Simulation summary

Within PBEsol + non-self-consistent spin-orbit coupling on rescaled r2SCAN geometries, tantalum carbide (Fm3̄m) (remark: not checked against measurements) is found to have an area-normalized bulk ballistic conductance G_bal/A along [12̄1] at room temperature of 1.11 ×10¹⁵ S/m².
Within PBEsol ΔSCF on r2SCAN geometries, a Ta atom (bonded to 1 O at 2.04 Å and 5 N at 2.07 to 2.31 Å; bonded to the added O; 2.1 Å into the electrode from the electrode's outer plane) at interstitial O (3.3 Å into the electrode from the electrode's outer plane) in a stack of TaN(001)/a-SiO₂/TaN(001) stack with 4.0 extra O atoms per nm² (remark: atoms' shifts narrowly missed their lab check; one small model of the interface; includes a wider rearrangement of the stack) is found to have an EB^F(Ta 4f, solid) − EB^V(Ta 4f, TaF₅ gas) of -11.34 eV, a Ta 4f binding energy shift with respect to the average peak position within the electrode without the defect of 0.01 eV, an initial-state component of the Ta 4f binding-energy shift, referenced to the average peak position inside the electrode in the defect-free structure of -0.11 eV and a ΔEB(Ta 4f), final-state component, with zero at the mean line inside the electrode of the defect-free stack of 0.12 eV.
Within PBEsol ΔSCF on HSE06 geometries, a Si atom (bonded to 3 O at 1.62 to 1.66 Å and 1 Si at 2.44 Å; 1.4 Å from the defect's centre; 5.7 Å into the amorphous SiO2 from the interface) at an O vacancy (charge 0; 5.5 Å into the amorphous SiO2 from the interface) in a stack of GaN(11̄00) with an overlayer of SiO₂ (remark: atoms' shifts narrowly missed their lab check; one small model of the interface; the frozen core made Si's shifts 12% too large in test molecules) is found to have a Si 2p core-level shift (CLS) referenced to the same atom in the defect-free cell of -0.47 eV, a Si 2p ΔBE, initial-state part (with defect minus without, same atom) of 0.00 eV and a final-state relaxation contribution to the Si 2p BE shift vs. the same atom with no defect of -0.47 eV.
Within HSE, the V_O+H complex in a-InSiO with In:Si = 5:1 (averaged over 5 sites coordinated by 2 In and 1 Si, EF at the CBM, referenced to ½O₂ and ½H₂) (remark: a learned potential made the glass; not checked against measurements) is found to have a charged-state formation energy (q = +1) of 3.24 eV.
Within DD-r2SCAN, the complex formed by H in an interstitial position and a vanadium-for-Si substitution in 4H-silicon carbide (k configuration on the Si sublattice, M(q = +1) = 1 μ_B, M(q = 0) = 2 μ_B) (remark: such barriers missed their lab check, and real ones can be far lower) is found to have a Marcus barrier height for electron trapping at the defect with charge +1 of 1.36 eV and a Marcus barrier for valence-band hole capture by the 0 charge state of 0.33 eV.
Within optB86b-vdW on r2SCAN geometries, a Bi-for-Sc substitution in ScAl (Pm3̄m) (chemical-potential range limited by precipitation of the pure elements or by vacancies forming spontaneously, without other compounds as competing phases) (remark: not checked against measurements; may not be converged with the cell's size) is found to have a dissolution energy of Bi from bulk Bi (Sc-rich) of 2.23 eV and a dissolution energy of Bi from bulk Bi (Al-rich) of 1.28 eV.
outward diffusion of N at the Ni/Si-terminated NiSi(010) surface (axes b < a < c, the most weakly bound atom of an adsorbed layer of 10.4 N atoms/nm² (6 per cell), with the others left on the surface, from its most stable site 2.15 to 4.3 Å deep to that up to 2.15 Å deep) was studied in BEEF-vdW on rescaled rev-vdW-DF2 geometries (remark: not checked against measurements; a whole plane shifted sideways, so it may depend on the slab's size; not the effective barrier, as the route passes a lower minimum that would trap the atom), where its ETS − EIS without zero-point energy equals 0.86 eV.
The band of the N-H stretch of hydrogen-bonded NH2 bonded to Hf and Si (one mode per cell) at the reacting site after the step N-HfCl2(NH2)* + NH3 → N-HfCl(NH2)2* + HCl (earlier: HfCl4 binds at N-H and loses Cl as HCl, then NH3 replaces the grafted group's Cl with NH2, releasing HCl) on β-Si3N4(0001) with 6.0 NH2 and 6.0 NH per nm² (1.5 nm² cell) was studied in r2SCAN+rVV10 (remark: the product may have lower forms), where its average bond length for the stretching mode equals 1.036 angstrom, its axial component of the bond's Cartesian interatomic force constant equals 32.7 eV/Å² and its hydrogen-to-nitrogen distance in the hydrogen bond equals 2.01 angstrom.
(110) cleavage of CuAu (P4/mmm) (L10-ordered, one face Cu-terminated and the other Au-terminated, cut across a 1.42 Å interplanar gap) was studied in r²SCAN, where its normal traction Tn at rigid opening δ = 0.15 Å equals 9.43 GPa, its normal traction Tn at rigid opening δ = 0.3 Å equals 14.3 GPa, its normal traction Tn at rigid opening δ = 0.45 Å equals 16.5 GPa, its normal traction Tn at rigid opening δ = 0.6 Å equals 17.2 GPa, its normal traction Tn at rigid opening δ = 0.7 Å equals 17.2 GPa and its normal traction Tn at rigid opening δ = 0.8 Å equals 17.1 GPa.
Within harmonic transition-state theory on RPBE//rev-vdW-DF2, CH₃CH(CH₃)CH₃* → CH₃CH(CH₂)CH₃* + H* on Al/Ru-terminated RuAl(110) (remark: the reactant is unbound in this method, so this means little) is found to have a log10(k1/s⁻¹), forward step, T = 200 °C of 4.8, a log10(k1/s⁻¹), forward step, T = 300 °C of 6.1 and a log10(k1/s⁻¹), forward step, T = 400 °C of 7.1.
Within a mean-field microkinetic model on r2SCAN+rVV10//rev-vdW-DF2 (worse than guessing on published processes), thermal ALD of Ti5Si3 on Si/Ti-terminated Ti5Si3(0001) from Ti(N(CH3)2)2Cl2, then SiH4 (doses: 10 Pa for 2 s then 100 Pa for 10 s, with 5 s purges) (remark: this model missed its lab check; growth from the precursor alone may be false; the model has no sink for the precursor's carbon, so any that stays limits growth; unlimited, CVD-like growth from an endless supply of gas, off the film's composition, with solid SiC favoured) is found to have a net number of Si atoms deposited per unit area per cycle at 300 °C of 0.46 atoms/nm² and a net number of Ti atoms deposited per unit area per cycle at 300 °C of 0.23 atoms/nm².
An In atom (in C2H6In; bonded to 2 C, and to 2 O of the surface) of reacted InMe3 (split into C2H6In (on O) and CH3 (on Al)) on bare, unpassivated amorphous Al₂O₃ (surface coverage 0.90 nm⁻²) was studied in PBEsol ΔSCF on r2SCAN+rVV10 geometries (remark: its lab check passed, but had no case like this; one small patch, and a learned potential made the glass; its calibration, in a metal, may not carry over; other products may be lower), where its In 3d5/2 binding energy (referenced to the vacuum level of the adsorbate-free surface, calibrated to one measured line) equals 450.37 eV.